First-principles data

LDA predicts that a neutral O vacancy (site 2 of 8) in Mg3Ga2SnO8 in Cm (28-atom cell, from the pure elements) (remark: doubtful: it includes the strain energy of another functional's geometry) has a defect formation enthalpy ΔHf of 4.95 eV.
r2SCAN+D4 predicts that a neutral sulfur vacancy (V_S) in ordered In1.5Ga0.5S1.5Se1.5 in #146 (40-atom cell, from the pure elements) has a defect formation enthalpy ΔHf of 2.33 eV.
HSE06 gives a neutral indium vacancy (V_In) (next to 4 Ca and 8 In) in AgCa2In5 in #139 (32-atom cell, from the pure elements) (remark: doubtful: it includes the strain energy of another functional's geometry) a defect formation enthalpy ΔHf of 0.84 eV.
r2SCAN predicts that a neutral palladium-on-indium antisite (Pd_In) (8-fold site) in In3MgPd4 in #139 (32-atom cell, from the pure elements) has a defect formation enthalpy ΔHf of 0.79 eV.
r2SCAN gives a neutral silver-on-hafnium antisite (Ag_Hf) in AgHfZn in #189 (27-atom cell, from the pure elements) a defect formation enthalpy ΔHf of 0.80 eV.
r2SCAN+rVV10 predicts that a neutral Pt vacancy (site 2 of 5) in NbMnPt14 in P4/mmm (32-atom cell, from the pure elements) (remark: doubtful: it includes the strain energy of another functional's geometry) has a defect formation enthalpy ΔHf of 1.17 eV.
SevenNet-l3i5 (machine-learned potential) predicts that a neutral gold vacancy (V_Au) (next to 3 In and 6 Sc) in AuInSc in #189 (27-atom cell, from the pure elements) has a defect formation enthalpy ΔHf of 1.56 eV.
r2SCAN+D3(BJ) predicts that a neutral arsenic-on-nitrogen antisite (As_N) (site 2 of 3) in AsGa2N in #6 (24-atom cell, from the pure elements) has a defect formation enthalpy ΔHf of -0.54 eV.
r2SCAN gives neutral hydrogen in an interstitial position (H_i) in C2OSc8 in #12 (33-atom cell, from the pure elements) a defect formation enthalpy ΔHf of -0.87 eV.
HSE06 gives a neutral indium-on-antimony antisite (In_Sb) (next to 3 Ga and 1 In) in ordered In0.25Ga0.75As0.25Sb0.75 in #160 (32-atom cell, from the pure elements) (remark: doubtful: it includes the strain energy of another functional's geometry) a defect formation enthalpy ΔHf of 1.73 eV.
rMS-RPBEl predicts that a neutral aluminum-on-iridium antisite (Al_Ir) in Al2IrO6 in #136 (36-atom cell, from the pure elements) (remark: doubtful: it includes the strain energy of another functional's geometry) has a defect formation enthalpy ΔHf of -3.54 eV.
SevenNet-0 (machine-learned potential) predicts that a neutral palladium vacancy (V_Pd) (site 1 of 5) in Pd12SbSc3 in #123 (32-atom cell, from the pure elements) has a defect formation enthalpy ΔHf of 1.68 eV.
HSE06 gives a neutral selenium-on-sulfur antisite (Se_S) (site 1 of 2) in ordered Cd0.5Zn0.5S0.75Se0.25 in #38 (32-atom cell, from the pure elements) (remark: doubtful: it includes the strain energy of another functional's geometry) a defect formation enthalpy ΔHf of 0.12 eV.
PBEsol gives a neutral indium-on-cobalt antisite (In_Co) (9-fold site) in Co2In4La3 in #143 (27-atom cell, from the pure elements) a defect formation enthalpy ΔHf of 0.25 eV.
PET-MAD-S 1.6 (machine-learned potential) gives a neutral boron-on-platinum antisite (B_Pt) (12-fold site) in BCaPt3 in #6 (30-atom cell, from the pure elements) a defect formation enthalpy ΔHf of 2.43 eV.
r2SCAN gives a neutral manganese vacancy (V_Mn) in MgMnSn4 in #69 (24-atom cell, from the pure elements) a defect formation enthalpy ΔHf of 0.82 eV.
PBEsol gives a neutral copper vacancy (V_Cu) (site 2 of 3) in AuCu5 in #65 (36-atom cell, Au-rich) a defect formation enthalpy ΔHf of 1.06 eV.
HSE06 gives a neutral titanium-on-tungsten antisite (Ti_W) in Ti2W in #164 (27-atom cell, Ti-rich) (remark: doubtful: it includes the strain energy of another functional's geometry) a defect formation enthalpy ΔHf of 0.38 eV.
vdW-DF3-opt1 predicts that a neutral S-on-Se antisite in CuIn5S4Se4 in P-42m (28-atom cell, from the pure elements) has a defect formation enthalpy ΔHf of -0.28 eV.
PET-OMat-S (machine-learned potential) predicts that a neutral germanium vacancy (V_Ge) (site 1 of 2) in ordered Sn0.25Ge0.75Se2 in #5 (36-atom cell, from the pure elements) has a defect formation enthalpy ΔHf of 2.39 eV.
r2SCAN predicts that a neutral Cd-on-Pb antisite (site 2 of 4) in Pb4Cd2SnTe7 in Cm (42-atom cell, from the pure elements) has a defect formation enthalpy ΔHf of 0.24 eV.
SevenNet-0 (machine-learned potential) gives a neutral zirconium vacancy (V_Zr) (site 3 of 3) in ordered Zr1.5Ti0.5NbN3 in #1 (24-atom cell, from the pure elements) a defect formation enthalpy ΔHf of 2.56 eV.
PBEsol predicts that a neutral hafnium-on-vanadium antisite (Hf_V) in Hf2N3V in #164 (24-atom cell, from the pure elements) (remark: doubtful) has a defect formation enthalpy ΔHf of -1.39 eV.
HSE06 gives a neutral selenium vacancy (V_Se) (next to 3 Cd and 3 Mg) in Cd2MgSe5Sn2 in #8 (30-atom cell, from the pure elements) (remark: doubtful: it includes the strain energy of another functional's geometry) a defect formation enthalpy ΔHf of 2.68 eV.